Calculated properties

When an O atom (bonded to 1 In and 2 Ga; to 2 In and 2 Ga without the defect; 3.89 Å from the defect) at an O vacancy holding one H (charge +1; as H on metal; the missing O was bonded to 1 In, 1 Ga and 2 Zn; nearest metals Ga at 1.9 Å, Zn at 2.4 Å, Zn at 2.5 Å, In at 2.8 Å and Ga at 3.3 Å) in amorphous phase of InGaZnO4 (270 K/ps quench) is calculated with LAK on r²SCAN geometries (remark: such values missed their lab check; a learned potential made the glass), the ¹⁷O NMR quadrupolar coupling parameter C_Q is 4.36 MHz.